DFT results

amorphous HfO2 with 6.7 OH/nm², reaction [C4H10N]* + HfCl4 → Cl* + [C4H10N]HfCl3 at a full inhibitor layer of butylamine (bound by BuNH2 + OH* → C4H10N* + H2O; 4.2 per nm²), surface cell area 1.19 nm², p = 10 Pa by transition-state theory on optB88-vdW//r²SCAN+rVV10 (remark: not checked against measurements; one patch of a glass that a learned potential made; with estimated vibrations) -> log10 of the site-normalised net rate (s⁻¹) at 150 °C, parallel reactions not considered -0.7, log10 of the site-normalised net rate (s⁻¹) at 250 °C, parallel reactions not considered -0.8, log10 of the site-normalised net rate (s⁻¹) at 350 °C, parallel reactions not considered -0.9
bare (110) face of tungsten, reaction SiMe2(tBu)(NMe2) → C8H20NSi* + H* (by C-H scission; SiMe2(tBu)(NMe2) = (tert-butyl)(dimethylamino)dimethylsilane), surface cell area 1.13 nm², p = 10 Pa by transition-state theory on r²SCAN+rVV10 (remark: this method missed its lab check on sticking probabilities; assumes that the H is carried off) -> log10 of the site-normalised net rate (s⁻¹) at 150 °C, parallel reactions not considered 4.3, log10 of the site-normalised net rate (s⁻¹) at 250 °C, parallel reactions not considered 4.3, log10 of the site-normalised net rate (s⁻¹) at 350 °C, parallel reactions not considered 4.0, log10 of the site-normalised net rate (s⁻¹) at 450 °C, parallel reactions not considered 3.4